Crystal, Theory, Remark, Result
HfRu (110) on a RbO (011) substrate, r2SCAN+rVV10, this method failed a lab check: work of separation, work of interfacial separation 0.804 J m-2
SiS2 (010) on top of tetragonal HfO2 (001), r2SCAN+rVV10 with HSE06 band edges, -, valence band offset ΔE_v (positive if lower in the substrate) 1.97 eV; conduction band offset ΔE_c (positive if lower in the substrate) -0.454 eV
YGaO3/Pb0.5Ca0.5TiO3 heterojunction grown on YGaO3(001), a dielectric-dependent hybrid + SOC, -, valence band offset ΔE_v (positive if lower in the second layer) -1.98 eV; calculated band gap of the first layer 6.49 eV; calculated band gap of the second layer 2.07 eV
NaI (110) on a CuInSe2 (101) substrate, r2SCAN+rVV10, -, work of interfacial separation 0.449 J m-2; shortest interatomic distance across the interface 2.72 Å; interfacial dipole shift -1.08 eV
Sr2Ge (100) on an InBO3 (10-11) substrate, r2SCAN+rVV10, -, work of interfacial separation 2.09 J m-2; shortest interatomic distance across the interface 2.39 Å; interfacial dipole shift -1.33 eV
two-layer TaNiTe2 slab, r2SCAN+rVV10, -, interfacial normal stiffness 61.9 GPa/nm; interlayer sliding stiffness 16.8 GPa/nm; z_min(upper-layer nuclei) − z_max(lower-layer nuclei) 2.70 Å
hexagonal CdS (10-10) on top of Ba2PbO4 (001), r2SCAN+rVV10 with HSE06 band edges, -, valence band offset ΔE_v (positive if lower in the substrate) 0.557 eV; conduction band offset ΔE_c (positive if lower in the substrate) 0.339 eV
P42/mnm MgF2(110) on F-43m InAs(110), r2SCAN+rVV10 with HSE06 band edges, -, valence band offset ΔE_v (positive if lower in the substrate) -6.37 eV; conduction band offset ΔE_c (positive if lower in the substrate) 2.97 eV
InP0.9375As0.0625/MgTe0.0625Se0.9375 heterojunction grown on InP(110), HSE06 + SOC, this method failed a lab check: barrier for electrons, conduction band offset ΔE_c (positive if lower in the first layer) 0.781 eV
P63/mmc Lu(10-10) on Pnna GeAsSe(001), r2SCAN+rVV10 with HSE06 band edges, this method failed a lab check: a barrier's change between two metals on one substrate, n-SBH 1.31 eV; p-SBH 0.967 eV
BeTe (110) on a Si (110) substrate, r2SCAN+rVV10, -, work of interfacial separation 1.98 J m-2; shortest interatomic distance across the interface 2.20 Å; interfacial dipole shift -0.622 eV
monoclinic HfZrO4 (001) [ferroelectric hafnia (100)] on top of MgTe (10-10), r2SCAN+rVV10 with HSE06 band edges, -, valence band offset ΔE_v (positive if lower in the substrate) -3.04 eV; conduction band offset ΔE_c (positive if lower in the substrate) -0.434 eV
V3Ge (100) on a Ba2Nb5O9 (001) substrate, r2SCAN+rVV10, -, work of interfacial separation 2.24 J m-2; shortest interatomic distance across the interface 1.87 Å; contact potential difference (CPD) 0.530 eV
ThRh3 (100) contact to CrN (100), r2SCAN+rVV10 with HSE06 band edges, this method failed a lab check: a barrier's change between two metals on one substrate, n-SBH 0.225 eV; p-SBH 1.39 eV
Im-3m V(110) on P21/c As2Se3(010), r2SCAN+rVV10 with HSE06 band edges, this method failed a lab check: a barrier's change between two metals on one substrate, n-SBH 1.66 eV; p-SBH 0.303 eV
"GeSe (001) on top of ScPdSb (110), lattice match 2", r2SCAN+rVV10 with HSE06 band edges, -, valence band offset ΔE_v (positive if lower in the substrate) -0.840 eV; conduction band offset ΔE_c (positive if lower in the substrate) 0.0913 eV
C2/m Al2O3(100) on Pmmn CrSBr(001), r2SCAN+rVV10 with HSE06 band edges, -, valence band offset ΔE_v (positive if lower in the substrate) -0.902 eV; conduction band offset ΔE_c (positive if lower in the substrate) 4.00 eV
Rh (100) on a hexagonal NbN (10-12) substrate, r2SCAN+rVV10, -, work of interfacial separation 5.28 J m-2; shortest interatomic distance across the interface 2.40 Å; contact potential difference (CPD) 1.15 eV
"PdTe (10-10) contact to LaSeF (10-10), lattice match 3", r2SCAN+rVV10 with HSE06 band edges, this method failed a lab check: a barrier's change between two metals on one substrate, n-SBH 1.86 eV; p-SBH 0.591 eV
P63/mmc Mg(0001) on F-43m ZnSe(110), r2SCAN+rVV10, -, shortest interatomic distance across the interface 2.59 Å; interfacial dipole shift -0.431 eV
RbPrSe2 (10-11) on a GaAs (110) substrate, r2SCAN+rVV10, -, work of interfacial separation 0.243 J m-2; shortest interatomic distance across the interface 2.56 Å; interfacial dipole shift -1.23 eV
"YOF (01-12) on top of LiBr (100), lattice match 2", r2SCAN+rVV10 with HSE06 band edges, -, valence band offset ΔE_v (positive if lower in the substrate) -1.52 eV; conduction band offset ΔE_c (positive if lower in the substrate) -0.995 eV
ZrN (100) on a BAs (110) substrate, r2SCAN+rVV10, this method failed a lab check: work of separation, work of interfacial separation 1.67 J m-2
a-ZrO2 covered by GaRu, r2SCAN, a learned potential made the glass, work function of the separated electrode 4.31 eV; ideal work of separation with unrelaxed surfaces 1.14 J m-2